Calculated properties

Q: What does r2SCAN give for a NiSi2/Si (110) stack, with Mo segregation?
A: The γ_int is 0.932 J/m^2.

Task: estimate the r2SCAN result for a Ta/AlGaSb2 (110) stack.
Answer: γ_int 0.843 J/m^2

Q: What does r2SCAN give for a Ca/InP (001) stack?
A: The γ_int is -2.88 J/m^2.

Task: estimate the r2SCAN result for a HfSi/AlGaAs2 (001) stack.
Answer: γ_int 1.02 J/m^2

Task: estimate the r2SCAN result for a HfC/GaP (001) stack.
Answer: γ_int 0.826 J/m^2

Q: What does r2SCAN give for a Tm/InAlAs2 (001) stack?
A: The γ_int is -2.95 J/m^2.

Task: estimate the r2SCAN result for Mg on Ge(110).
Answer: γ_int 0.202 J/m^2

Task: estimate the r2SCAN result for a Ga/InP (110) stack.
Answer: γ_int 0.517 J/m^2

Q: What does r2SCAN give for a HfSi/Cd2SeTe (110) stack?
A: The γ_int is 0.675 J/m^2.